[r2SCAN-D4/SMD//B3LYP-D4 with 12 explicit outer waters] aqueous half-reaction [VO(OH)3] + H2O + e⁻ ⇌ [VO(OH)3(H2O)]⁻ (remark: the method's mean absolute error on like measurements is 0.30 V): standard reduction potential vs. SHE = -0.14 V
[optB88-vdW//rev-vdW-DF2] decomposition of adsorbed Ti(CH3C(CH2)CH3)(CH3)Cl2 into adsorbed Ti(CH3)Cl2 and adsorbed CH3C(CH2)CH3 on the Al-terminated (110) surface of Al3Ti (remark: this method puts whole depositions too far uphill): reaction energy for separately adsorbed reactants and products = 0.15 eV
[DFT (PBEsol)] tantalum incorporated on the molybdenum sublattice at the [1-10]-axis (112) symmetric tilt grain boundary of C11b-phase MoSi2, boundary loaded with 1.22 solute atoms per nm² (remark: not checked against measurements): lowest segregation energy relative to the same kind of site in bulk MoSi2 (negative if bound) = -0.70 eV
[CCSD(T)//PBE0-D3(BJ)] gas-phase reaction HfCp(NMe2)3 + NH3 → HfCp(NH2)(NMe2)2 + HNMe2 (remark: not checked against measurements; the barrier from the reactants' complex may be much higher): H_TS − ΣH(separated reactants) at 298 K, one step = 30.0 kJ mol⁻¹
[r2SCAN + T-matrix and Boltzmann transport] 4H-silicon carbide in P63mc, tungsten atom occupying a silicon lattice site, 4H phase, silicon k position, q = +2, 1×10²⁶ defects/m³, 300 K, relaxation-time approx., no scattering by free electrons or holes (remark: this method missed its lab check on dopants that give free carriers; the defect's scattering is probably a little low): phonon frequency at 50% cumulative lattice thermal conductivity = 2.6 THz, cutoff phonon mean free path for 50% accumulation of κ_lat = 280 nm
[hybrid DFT (HSE06)] hydrogen interstitial (H_i) in a-In-Ga-Zn-O with In:Ga:Zn = 1:3:6, 154-atom model no. 5 (remark: a learned potential made the glass; the activation energy is too high, to judge by measurements): long-range migration barrier from the lowest-energy site, charge state +1 = 1.30 eV
[r2SCAN + Boltzmann transport] In3Pd2 in P-3m1 (remark: this method missed its lab check): phonon-limited electron mean free path at 295 K along the a axis, calculated as ρλ divided by the phonon-limited resistivity = 17.2 nm, EMFP at 295 K, ∥ c (ρλ product / phonon-limited resistivity) = 16.5 nm, current-weighted electron MFP along a at 295 K = 18.1 nm, c-axis electron mean free path at 295 K (current-weighted average) = 17.2 nm
[r2SCAN+rVV10] Ca/Mo co-doped tetragonal ZrO2 (P42/nmc) with 3.12% Ca and 3.12% Mo on the cation sites, unstressed, disorder represented by a single Zr30CaMoO64 quasirandom cell: mean Born effective charge on Ca atoms = 2.53 e, mean Born effective charge on Zr atoms = 5.46 e, mean Born effective charge on Mo atoms = 5.74 e, mean Born effective charge on O atoms = -2.69 e
[ωB97M-V//PBE0-D3(BJ)] the gas-phase reaction PtMe2(tmeda) → PtMe2 + tmeda, tmeda: tetramethylethylenediamine (remark: not checked against measurements): bond dissociation enthalpy at 298 K = 218.6 kJ mol⁻¹, free energy change ΔG for the reaction at 298 K, 1 bar = 156 kJ mol⁻¹, free energy change ΔG for the reaction at 500 K, 1 bar = 114 kJ mol⁻¹, free energy change ΔG for the reaction at 700 K, 1 bar = 73 kJ mol⁻¹
[binary-encounter-Bethe (BEB) theory on Hartree-Fock orbitals with an ωB97M-V threshold] gaseous SnMeCl2, name: dichloro(methyl)tin (remark: not checked against measurements): total cross section for ionization by electron impact at 10 eV = 0.153 Å², total cross section for ionization by electron impact at 12 eV = 0.431 Å², total cross section for ionization by electron impact at 15 eV = 2.01 Å², total cross section for ionization by electron impact at 20 eV = 5.20 Å², total cross section for ionization by electron impact at 30 eV = 9.36 Å², total cross section for ionization by electron impact at 50 eV = 12.5 Å²
[hybrid DFT (HSE06)] N substituting for S in an isolated 2H-WS2 monolayer biaxially stretched by 2% (remark: such sites, shapes and spins missed their lab check): net spin polarization N_↑ − N_↓ in the +1 charge state = 0.0 μB, shortest N–W interatomic distance at charge +1 = 1.99 angstrom, N Bader charge, charge state +1 = -1.27 e, net spin polarization N_↑ − N_↓ in the 0 charge state = 1 μB, shortest N–W interatomic distance at charge 0 = 2.01 angstrom, N Bader charge, charge state 0 = -1.26 e
[rev-vdW-DF2] α-cristobalite SiO2(101) with 4.9 single silanols per nm², band of the O-H stretch of OH bonded to Si (one mode per cell) at the reacting site after the step Mo(CO)6 → Mo(CO)5* + CO, 1.6 nm² cell (remark: such values missed their lab check in r2SCAN+rVV10; the product may have lower forms): harmonic normal-mode frequency = 3715 1/cm
[DFT (r2SCAN)] InGaZnO4 in the amorphous phase, In atom (neighbours O at 2.13, 2.13, 2.14 and 2.16 Å; H at 1.78 Å; nearest metal Zn at 2.99 Å; 1.78 Å from the defect) at an O vacancy holding two H (charge 0; as two H on metals; the missing O was bonded to 1 In, 1 Ga and 1 Zn; nearest metals Ga at 1.9 Å, Zn at 2.3 Å, In at 2.5 Å, Ga at 2.8 Å and Ga at 3.1 Å) (remark: such values missed their lab check, which had only other elements; a learned potential made the glass; includes a lasting rearrangement of the glass): quadrupole coupling constant C_Q of ¹¹⁵In = 272 MHz, quadrupolar asymmetry parameter η_Q = 0.69
[r2SCAN+rVV10 + transition-state theory with a kT/h prefactor] O vacancy in the near-interface region of amorphous HfO2 on a single MoS2 layer, 1.1 Å into the amorphous HfO2 from interface 1, total charge +2, reaction: H in the O vacancy + H on a nearby anion → the vacancy + H2 (remark: one path at one site in one model; may include a change elsewhere in the stack; not checked against measurements): log10 k_r (s⁻¹, ZPE-corrected, T = 125 °C) = -0.4, log10 k_r (s⁻¹, ZPE-corrected, T = 400 °C) = 5.2
[ωB97M-V/SMD//B3LYP-D4] cleavage of the Si–O bond by aqueous F⁻ in the Si(OH)2F-OSiH3 cluster model of SiO2, plus 3 explicit H2O, etchant conc. 1 M, proceeding associatively (remark: this method missed its lab check; the change with temperature is unreliable): free energy of activation ΔG_act (80 °C, max. rise from reactants or any prior minimum) = 73.5 kJ mol⁻¹, log10 of the reaction rate per bond in 1/s from the Eyring equation at 80 °C with 1 M etchant = 2.0
[CCSD(T)//ωB97X-D3(BJ)] gaseous SeHMe, name: hydrido(methyl)selenium: vertical ionization energy = 9.01 eV
[r2SCAN+rVV10] LaF3(0001), reaction La(HCOO)* + F* + HCOOH(g) → La(HCOO)2* + HF(g) at a top La atom (originally bonded to 9 F), 1.33 nm² cell (remark: not checked against measurements): reaction energy of ligand uptake = -0.15 eV
[ωB97M-V//PBE0-D3(BJ)] gas-phase reaction BMe3(NHMe2) → BMe3 + HNMe2 (remark: this method missed its lab check): bond dissociation enthalpy at 298 K = 76.8 kJ mol⁻¹, free energy change ΔG for the reaction at 298 K, 1 bar = 18 kJ mol⁻¹, free energy change ΔG for the reaction at 500 K, 1 bar = -20 kJ mol⁻¹, free energy change ΔG for the reaction at 700 K, 1 bar = -57 kJ mol⁻¹
[RPBE on r2SCAN geometries] gold (Au) in Fm-3m, Sn replacing Au at the peak of the γ-surface path for a 1/6[11-2] displacement on (111) (remark: not checked against measurements): ΔE_seg (site adjacent to the fault plane, nearest position, negative = segregation favored) = -0.077 eV
[optB88-vdW//rev-vdW-DF2] Cl atom transfer from adsorbed Nb(CH3)Cl to the Si-terminated NbSi2(10-12) surface, leaving Nb(CH3)* (remark: the same calculation in rev-vdW-DF2 missed its lab check): E_TS − E_IS, with the adsorbed reactant as initial state = 0.72 eV
[ωB97M-V//r2SCAN+rVV10] amorphous HfO2 surface bearing 6.7 OH groups per nm², reaction O-[C6H11]* + HfCl4 → O-HfCl3* + [C6H11]Cl at a full inhibitor layer of 3-hexyne (bound by hexyne + H* → C6H11*; 2.5 per nm²), supercell area of 1.19 nm² (remark: not checked against measurements; one patch of a glass that a learned potential made): reaction energy with the products still adsorbed, referenced to the separated reactants = -1.28 eV
[optB88-vdW//rev-vdW-DF2] an adlayer of atomic Br on Si-terminated tetragonal WSi2(112), 1.24 nm² cell (remark: not checked against measurements; the surface itself rearranges): E_f per adsorbate at 5.6 nm⁻² (average, referenced to Br2(g)) = -1.85 eV, E_f per adsorbate at 6.4 nm⁻² (average, referenced to Br2(g)) = -1.76 eV, E_f per adsorbate at 8.0 nm⁻² (average, referenced to Br2(g)) = -1.61 eV, E_f per adsorbate at 9.6 nm⁻² (average, referenced to Br2(g)) = -1.43 eV
[DD-PBE0 on r2SCAN geometries] Ru interstitial in hydrogenated amorphous silicon carbonitride (a-SiCN:H, 21 at.% H), charge +2, Fermi level at the gap centre, ⟨lowest-energy site⟩ averaged over the simulation cells (remark: not checked against measurements; the glass is a bond-switching model; charge or spin leaves the guest in some cells; the guest binds to a flaw of the glass in some cells; the glass settled further in some cells; this method may prefer other sites): insertion energy relative to an isolated Ru atom = -2.53 eV
[r2SCAN+rVV10] clean (0001) surface of ruthenium, reaction Ru(dmpd)2 → C14H21Ru* + H* (by C-H scission; Ru(dmpd)2 = bis(2,4-dimethylpentadienyl)ruthenium) at a full inhibitor layer of (dimethylamino)trimethylsilane (bound by SiMe3(NMe2) → SiC5H14N* + ½ H2; 1.9 per nm²), supercell area of 1.57 nm² (remark: not checked against measurements; an unconfirmed saddle; the inhibitors move aside, over an unknown barrier): ΔE‡ relative to the separated reactants = 0.57 eV, activation energy from the adsorbed state = 0.90 eV, ΔE_TS, inhibited minus uninhibited surface, each at its best site = 4.22 eV